Calculated properties

Pt2B in P63/mmc, point defect Ir(Pt), 1 in 16 by r2SCAN => density of states within about 0.4 eV of the Fermi level 0.474 states/eV per atom
RhBiBr6, ultrathin sheet by HSE06 => ionization potential 7.25 eV